FrGdCdSe3 [Cmcm]; r²SCAN+rVV10; distance to the next valence band of its spin 0.00 eV
Na3Sc2UTe6 [C2/m]; r²SCAN+rVV10; distance to the next valence band of its spin 0.00 eV
Tl3PaBr7 [Cm]; r²SCAN+rVV10; distance to the next valence band of its spin 1.52 eV; distance to the valence top of the other spin 1.56 eV
RbMnICl2 [P2_1/m, no. 11]; r²SCAN+U+rVV10; distance to the next valence band of its spin 0.00 eV
MnTaO4 [P2/c]; r²SCAN+U; distance to the next valence band of its spin 0.56 eV
Ra3Mn2RuO9 [R3m, no. 160]; r²SCAN+U; distance to the next valence band of its spin 0.52 eV
TlBiCuCl6 [C2, no. 5]; r²SCAN+rVV10; distance to the next valence band of its spin 0.02 eV
EuGdCuO4 [I4mm, no. 107]; DFT-r2SCAN; distance to the next valence band of its spin 0.10 eV
AuCrSe2 [R-3m]; DFT-r2SCAN; distance to the next valence band of its spin 0.00 eV
NiFeGaO4 [P4_122, no. 91]; r²SCAN+U; distance to the next valence band of its spin 0.00 eV
Na2MnTe2 [Ibam, no. 72]; r²SCAN+rVV10; distance to the next valence band of its spin 0.00 eV
MnSc2S4 [C2/m, no. 12]; DFT-r2SCAN; distance to the next valence band of its spin 0.00 eV
LaGaIrO6 [P-31c, no. 163]; DFT-r2SCAN; distance to the next valence band of its spin 0.04 eV
K2Ni(CO3)(PO4) [P2_1/m, no. 11]; r²SCAN+U; distance to the next valence band of its spin 0.01 eV
SrCrF5 [C2/c, no. 15]; r²SCAN+U; distance to the next valence band of its spin 0.11 eV
Ca5MnN5 [Pbcm]; DFT-r2SCAN; distance to the next valence band of its spin 0.00 eV
GaCrF4 [C2/c, no. 15]; r²SCAN+U; distance to the next valence band of its spin 1.20 eV
Li2CaMnI6 [R3, no. 146]; r²SCAN+U+rVV10; distance to the next valence band of its spin 0.00 eV
CeTeCl [P4/nmm, no. 129]; r²SCAN+rVV10; distance to the next valence band of its spin 0.08 eV
CsAcCoO4 [P2_1/m, no. 11]; r²SCAN+U; distance to the next valence band of its spin 0.00 eV
KZnFeF6 [Imma]; r²SCAN+U; distance to the next valence band of its spin 0.69 eV
Pd2PuO6 [P-31m]; DFT-r2SCAN; distance to the next valence band of its spin 0.32 eV
NiV(BO3)2 [P-1, no. 2]; r²SCAN+U; distance to the next valence band of its spin 0.51 eV
TlSnVI6 [P312, no. 149]; r²SCAN+U+rVV10; distance to the next valence band of its spin 0.26 eV
C6H18Cl2MnN18O4 [P3, no. 143]; r²SCAN+rVV10; distance to the next valence band of its spin 0.00 eV; distance to the valence top of the other spin 1.28 eV
Li4CoPdO6 [C2, no. 5]; r²SCAN+U; distance to the next valence band of its spin 0.10 eV
RbPd2F5 [Imma, no. 74]; DFT-r2SCAN; distance to the next valence band of its spin 0.59 eV
Ac2NpO6 [Pnnm]; DFT-r2SCAN; distance to the next valence band of its spin 0.00 eV; distance to the valence top of the other spin 0.66 eV
NiTiO3 [R3c]; r²SCAN+U; distance to the next valence band of its spin 0.00 eV
Ra2CoF6 [I4/mmm, no. 139]; r²SCAN+U; distance to the next valence band of its spin 0.12 eV
Li3W(PO4)2 [C2/m, no. 12]; r²SCAN+U; distance to the next valence band of its spin 0.00 eV
CoTcO5 [C2/c, no. 15]; r²SCAN+U; distance to the next valence band of its spin 0.38 eV